Simulation summary

* orthorhombic Ag3 Si1 Te4 in Pmn21: r2SCAN+SOC DOS within ~0.4 eV of EF 0.481 states/eV per atom
* Nb4N5 in I4/m, C substituting for N (5-fold site), 1 in 20: WC DOS within ~0.4 eV of EF 0.239 states/eV per atom
* hexagonal Ga1 Mg14 Sn1 in P-6m2, neutral magnesium monovacancy (V_Mg) (next to 1 Ga, 10 Mg and 1 Sn), 32-atom cell: r2SCAN DOS within ~0.4 eV of EF 0.395 states/eV per atom
* tetragonal Ge1 Ni1 Ti1 in P4/nmm: WC DOS within ~0.4 eV of EF 0.587 states/eV per atom